InNaTe2 in No. 164 / DFT (PBEsol) / elastic Debye temperature 177.4 K
HfLaAs2 in No. 166 / DFT (PBEsol) / elastic Debye temperature 300.5 K
orthorhombic perovskite MgGeO3 / DFT (PBEsol) / elastic Debye temperature 747.0 K
Cs2S2O5 in No. 1 / r2SCAN meta-GGA / elastic Debye temperature 146.9 K
GaAuSe2 in No. 84 / DFT (PBEsol) / elastic Debye temperature 103.0 K
Ni5Ti in No. 65 / DFT (PBEsol) / elastic Debye temperature 497.1 K
Al4GaP4As in Imm2 / GFN1-xTB (tight binding) / elastic Debye temperature 421.0 K
NaKCsSb in No. 164 / DFT (PBEsol) / elastic Debye temperature 155.8 K
Ir2VMo in No. 123 / DFT (PBEsol) / elastic Debye temperature 436.9 K
CuYIn in P63/mmc / DFT (PBEsol) / elastic Debye temperature 298.3 K
Co2CuAgO4 in No. 187 / r2SCAN meta-GGA / elastic Debye temperature 464.8 K
In3BN2P2 in No. 115 / r2SCAN meta-GGA / elastic Debye temperature 406.4 K
HfSSe in No. 62 / r2SCAN meta-GGA / elastic Debye temperature 271.5 K
ordered Ga0.25Al0.75As0.25Sb0.75 in No. 38 / rev-vdW-DF2 / elastic Debye temperature 283.0 K
PtZr2 in No. 71 / PET-OMat-S (machine-learned potential) / elastic Debye temperature 266.6 K
Al4NPSbAs in I-4 / DFT (PBEsol) / elastic Debye temperature 432.9 K
ordered BaSrTiTe1.5Se2.5 in No. 1 / DFT (PBEsol) / elastic Debye temperature 157.1 K
Mg3Cd3S2Se4 in No. 156 / DFT (PBEsol) / elastic Debye temperature 216.4 K
ZnAgPd in No. 107 / DFT (PBEsol) / elastic Debye temperature 256.0 K
Al4CuPtY2 in No. 38 / DFT (PBEsol) / elastic Debye temperature 401.9 K
WTaZr8 in No. 2 / PET-OMat-S (machine-learned potential) / elastic Debye temperature 196.6 K
TaTi2YO8 in No. 119 / DFT (PBEsol) / elastic Debye temperature 486.1 K
Cs2AlF5 in P4/mmm / PBEsol+D3(BJ) / elastic Debye temperature 272.8 K
HfAgPO5 in No. 15 / r2SCAN meta-GGA / elastic Debye temperature 337.3 K
Bi2SrLi4 in No. 166 / DFT (PBEsol) / elastic Debye temperature 240.6 K
GaS in Pnnm / DFT (PBEsol) / elastic Debye temperature 291.7 K; vs observed: GaS (hexagonal, P63/mmc): Debye temperature = 215 K
Si3GeSn2 in No. 119 / DFT (PBEsol) / elastic Debye temperature 352.8 K
ZnCuScMg in No. 216 / DFT (PBEsol) / elastic Debye temperature 391.8 K
K2LiSb in R3m / optB88-vdW / elastic Debye temperature 188.4 K
AlGa5InP7 in No. 160 / DFT (PBEsol) / elastic Debye temperature 412.5 K / hole mass (harmonic mean over directions) 0.323 m_e
InAgGeTe4 in No. 82 / DFT (PBEsol) / elastic Debye temperature 150.1 K
CuTi3B4 in No. 47 / DFT (PBEsol) / elastic Debye temperature 899.6 K